Task: estimate the HSE06 result for wurtzite-type Zn$_{0.67}$Mg$_{0.33}$O with beryllium substituted on 16.7% of the cation sites (fully relaxed Zn$_{24}$Mg$_{16}$Be$_{8}$O$_{48}$ supercell, one special quasi-random structure) (remark: this method missed its lab check).
Answer: theoretical band gap (counting any defect levels) 3.82 eV

Q: What does HSE06 on r²SCAN+rVV10 geometries give for polar orthorhombic (Pca21) HfO$_{2}$ with Sn on 6.25% of the cation sites ((001) epitaxial film, +2% biaxial strain, alloy modeled by one Hf$_{30}$Sn$_{2}$O$_{64}$ SQS) (remark: not checked against measurements)?
A: The theoretical band gap (counting any defect levels) is 5.55 eV.

Task: estimate the HSE06 on r²SCAN+rVV10 geometries result for polar orthorhombic (Pca21) Hf$_{0.5}$Zr$_{0.5}$O$_{2}$ with In on 12.5% of the cation sites and compensating vacancies on 3.12% of the O sites (unstressed, one Hf$_{14}$Zr$_{14}$In$_{4}$O$_{62}$ SQS, uniform polarization inversion, SA-type oxygen displacement across the cation planes, Pbcm structure on the path).
Answer: theoretical band gap (at the transition state) 4.21 eV

Task: estimate the HSE06 on r²SCAN+rVV10 geometries result for polar orthorhombic (Pca21) HfO$_{2}$ with Mg on 3.12% of the cation sites and compensating vacancies on 1.56% of the O sites (biaxially strained (-1%) (111) film, single Hf$_{31}$MgO$_{63}$ SQS, coherent polarization reversal by exchange of the polar and nonpolar spacer layers) (remark: another path to the same state is lower).
Answer: theoretical band gap (at the transition state) 5.68 eV

Q: What does HSE06 on r²SCAN+rVV10 geometries give for wurtzite Al0.67Sc0.33N with Ti on 4.17% of the cation sites and C on 4.17% of the anion sites (stress-free, one quasi-random Al30Sc16Ti2C2N46 cell, uniform polarization reversal through the layered hexagonal structure)?
A: The theoretical band gap (at the transition state) is 2.35 eV.

Q: What does HSE06 on r²SCAN+rVV10 geometries give for NaCl-type SrO (stress-free, space group Fm-3m) (remark: not checked against measurements)?
A: The theoretical band gap is 4.81 eV.

Task: estimate the HSE06 on r²SCAN+rVV10 geometries result for Mg-Hf co-doped wurtzite AlN with 8.33% Mg and 8.33% Hf on the cation sites ((0001) epitaxial film, +1% biaxial strain, alloy modeled by one Al$_{40}$Mg$_{4}$Hf$_{4}$N$_{48}$ SQS) (remark: this method missed its lab check).
Answer: theoretical band gap (counting any defect levels) 3.91 eV

Task: estimate the HSE06 on r²SCAN+rVV10 geometries result for B4 AlN with 2.08% cation deficiency and 2.08% nitrogen deficiency in the form of charge-compensating vacancies (Al$_{47}$N$_{47}$ cell at zero stress, uniform ferroelectric switching through the h-BN-like structure).
Answer: theoretical band gap (at the transition state) 2.34 eV

Task: estimate the HSE06 result for wurtzite-type AlN with lutetium substituted on 8.33% of the cation sites (fully relaxed Al$_{44}$Lu$_{4}$N$_{48}$ supercell, one special quasi-random structure) (remark: this method missed its lab check).
Answer: theoretical band gap (counting any defect levels) 5.16 eV

Q: What does LDA give for rock salt AlN with Ca on 16.7% of the cation sites and Zr on 16.7% of the cation sites (stress-free, one quasi-random Al32Ca8Zr8N48 cell) (remark: the same calculation in HSE06 missed its lab check)?
A: The theoretical band gap (counting any defect levels) is 1.27 eV.

Task: estimate the HSE06 on r²SCAN+rVV10 geometries result for cubic rocksalt (B1) Al$_{0.83}$Sc$_{0.17}$N with 4.17% indium substitution on the cation sublattice (fully relaxed Al$_{38}$Sc$_{8}$In$_{2}$N$_{48}$ supercell, one special quasi-random structure) (remark: this method missed its lab check).
Answer: theoretical band gap (counting any defect levels) 3.50 eV

Task: estimate the r²SCAN+rVV10 result for Hf-doped rutile TiO$_{2}$ (1 Hf replacing Ti in 8 formula units) (strained (110) film, lattice-matched in plane to RuO$_{2}$, space group No. 8, Cm) (remark: not checked against measurements; for one orientation of the dopants; its symmetry isn't settled).
Answer: theoretical band gap 2.35 eV